Formula; Symmetry; System; Method; Remark; Ionization potential (IP) [eV]
ScOCl; Pmmn; sheet, 1 layer; SG4; -; 8.2
tetragonal GeK2MgS4; No. 121; (100) slab, 7.6 Å film; r2SCAN meta-GGA; -; 6.5
orthorhombic AgHS; No. 40; (110) slab, 10.8 Å film; HSE12s; -; 6.1
monoclinic As2Ca; No. 11; (010) slab, 5.7 Å film; HSE06 hybrid DFT; -; 4.0
ZnBi2O4; C2/m; (010) surface, 8.5 Å film; DFT (PBEsol); -; 5.2
triclinic LiNa3O5W; No. 2; (100) slab, 10.4 Å film; r2SCAN+D3(BJ); -; 3.5
trigonal CdCl6SbTl; No. 149; (11-20) slab, 6.8 Å film; r2SCAN meta-GGA; -; 7.4
Ac2At2Sn; -; two-dimensional crystal; r2SCAN meta-GGA; -; 4.5
orthorhombic BSe; No. 42; two-dimensional crystal, 4 layers; revTPSS; -; 5.3
I4InLiO12; -; point defect Sn_I (site 2 of 2) in a sheet, 1 in 8; PBEsol+U; doubtful; 6.8
SbSe2; C2/m; sheet, 1 layer; rMGGAC; -; 5.4
CaMgSbI; R-3m; sheet, 1 layer; r2SCAN+D3(BJ); -; 5.4
rhombohedral N3Na; No. 166; (10-10) slab, 6.3 Å film; rMS-RPBEl; -; 5.0
monoclinic O6Ta2V; No. 12; (010) slab, 7.4 Å film; r2SCAN meta-GGA; -; 3.2
monoclinic Bi2Ge2O7; No. 12; (110) slab, 11.3 Å film; DFT-LDA; -; 6.5
Rb2LiIrH6; P-3m1; (11-20) surface, 11.8 Å film; HSEsol+SOC; -; 4.6
trigonal BiSiTe3; No. 162; two-dimensional crystal, 2 layers; HSEsol; -; 5.5
BeZnTe2; Pna21; (010) surface, 16.5 Å film; r2SCAN meta-GGA; -; 5.5
monoclinic In3ScSe6Y2; No. 12; (010) slab, 18.0 Å film; DFT (PBEsol); -; 3.5
Ba5Se4Te; Immm; (100) surface, 7.0 Å film; DFT (PBEsol); -; 3.6
Na2Li2SrP2; R-3m; (11-20) surface, 8.8 Å film; SCAN+rVV10; -; 3.7
Ca2PN3; Cmce; (001) surface, 16.8 Å film; r2SCAN+D3(BJ); -; 4.3
orthorhombic MoSSe; No. 51; two-dimensional crystal, 2 layers; rev-vdW-DF2; -; 5.5
orthorhombic O2V; No. 63; (010) slab, 10.4 Å film; r2SCAN meta-GGA; -; 3.8
monoclinic AgBrH3N; No. 11; (010) slab, 14.8 Å film; vdW-DF2; -; 5.7
BaMgBiH; P3m1; (11-20) surface, 4.8 Å film; HISS; -; 4.1
Cu2ZnSnSeTe3; Cm; (010) surface, 12.7 Å film; r2SCAN+D3(BJ)-ATM; -; 4.9
CdZn2O3; I-4m2; (100) surface, 9.9 Å film; HISS; -; 6.9
AgNO3; P21212; (001) surface, 15.3 Å film; DFT-LDA; -; 6.7
Ba3Bi4In2; -; film with its surfaces parallel to the (010) planes, about 7 Å thick (on the ordered crystal's own axes), with Ga for the outermost In; HSE12s; -; 3.5
trigonal Cd2CsP2Rb; No. 164; (11-20) slab, 11.0 Å film; HISS; -; 4.0
monoclinic AsBa2HgSb; No. 11; (100) slab, 15.3 Å film; optB88-vdW; -; 3.1